Computed values

Crystal & Case & Method & Remark & Result \\
\hline
c-Si & (Zn_Si–Sb_Si) defect complex, charge 0, spin 1/2, about Cs symmetry, nucleus: Zn with 3 Si at 2.32 to 2.40 Å and 1 Sb at 2.57 Å, part of the defect, 2.39 Å from the atom with the most spin & r2SCAN on HSE06 geometries & probably depends on the cell's size; the isotropic part lacks core polarization & ⁶⁷Zn Fermi contact parameter a -13.3 MHz; ⁶⁷Zn dipolar hyperfine coupling T (A∥ = a_iso + 2T) 8.99 MHz \\
perovskite SrTiO3 with 1 Mg substituting for Ti and 1 O vacancy per 4 formula units & stress-free Pm cell, most stable ordering found, pseudocubic frame with a ≤ b ≤ c, single-domain state at 0 K, strain held fixed & PBEsol & the same calculation in r2SCAN+rVV10 missed its lab check; a very soft mode makes the permittivity uncertain along one axis; the cell is polar, so this may be a frozen ferroelectric's response; omits the quantum motion that keeps real SrTiO3 non-polar & isotropic average of the static dielectric tensor 141; static dielectric constant along a 78.6; static permittivity ε_b 122; static relative permittivity along the c axis 224 \\